- 2H-MoSe₂:Br (P63/mmc, [Br] = 3.2×10²⁰ cm⁻³, 1% of Se sites), bulk layered material, ordered neutral dopants, lattice constants fixed at pristine r2SCAN+rVV10 values, SOC neglected: TASK on r²SCAN+rVV10 geometries (remark: not checked against measurements; its carriers are neither clearly free nor bound) computed center of gravity of the majority-spin in-gap impurity band relative to the valence-band maximum 1.15 eV, computed offset from the valence band maximum to the bottom of the majority-spin in-gap dopant band 1.08 eV, computed energy from the top of the valence band to the top of the majority-spin impurity band within the bandgap 1.20 eV, proportion of majority-spin in-gap impurity band states occupied by electrons 48 %, fraction of the majority-spin in-gap impurity band localized on Br 6 %, in-gap IB weight on the NN atoms of Br (majority spin, ↑) 54 %
- γ-InSe (R3m) with Cl on 6.25% of the Se sites (1.1×10²¹ cm⁻³), bulk layered crystal, periodic array of neutral dopants, site beside 3 In (in its layer's upper half, along z), at the undoped r2SCAN+rVV10 lattice, no spin-orbit coupling: TASK on r²SCAN+rVV10 geometries (remark: not checked against measurements; its carriers are neither clearly free nor bound) computed center of gravity of the majority-spin in-gap impurity band relative to the valence-band maximum 1.55 eV, computed offset from the valence band maximum to the bottom of the majority-spin in-gap dopant band 0.98 eV, computed energy from the top of the valence band to the top of the majority-spin impurity band within the bandgap 1.82 eV, proportion of majority-spin in-gap impurity band states occupied by electrons 94 %, fraction of the majority-spin in-gap impurity band localized on Cl 19 %, in-gap IB weight on the NN atoms of Cl (majority spin, ↑) 45 %